DFT results

At the DFT-r2SCAN level, Hf3Re2Zn (P4/mmm, tetragonal) shows a ΔH_f of -0.38 eV atom⁻¹. According to r²SCAN+rVV10, Ra4CaS5 (R-3m) has an average atomic basin volume of radium from Bader analysis of 31.7 Å^3, an average atomic basin volume of calcium from Bader analysis of 15.0 Å^3 and an average atomic basin volume of sulfur from Bader analysis of 37.5 Å^3. According to r²SCAN+U, Mg2NiWO6 (R3) has a single-crystal elastic constant C11 of 299 GPa, a single-crystal elastic constant C12 of 124 GPa, a single-crystal elastic constant C13 of 101 GPa, a single-crystal elastic constant C33 of 275 GPa, a single-crystal elastic constant C44 of 80.4 GPa and a single-crystal elastic constant C14 of 10.0 GPa. At the DFT-HSE06 level, CuMn3Br8 (C2/m) shows a calculated band gap of 1.36 eV. According to r²SCAN+U+rVV10, KSrMnBr6 (P-31c, trigonal) has a μ_Mn of 4.17 Bohr magnetons and a μ_Br of -0.05 Bohr magnetons. At the DFT-r2SCAN level, Au2GaBi2 (C2/m, monoclinic) shows an Im ε_inter at ħω = 3 eV of 12 and an Im ε_inter at ħω = 5 eV of 4.7. According to r²SCAN+U, KPbMoF6 (P-31c, trigonal) has an in-plane electron effective mass m*_ab of 6.2 m_e and an electron mass parallel to the c-axis of 2.1 m_e. According to r²SCAN+rVV10, MgIn2Br3Cl (Immm, orthorhombic) has a m_h* along a of 0.41 m_e, a m*_h,b of 0.74 m_e and a hole effective mass along c of 9.2 m_e.